Simulation summary

* alpha-aluminum(III) oxide (R3̄c, #167), F_O–V_Al center, charge -1, spin 1/2, about C1 symmetry, nucleus: Al with 6 O at 1.82 to 2.01 Å, 1.87 Å from the atom with the most spin: DD-PBE0 on HSE06 geometries e²qQ/h of ²⁷Al -2.30 MHz, local spin population from Voronoi analysis -0.004 electrons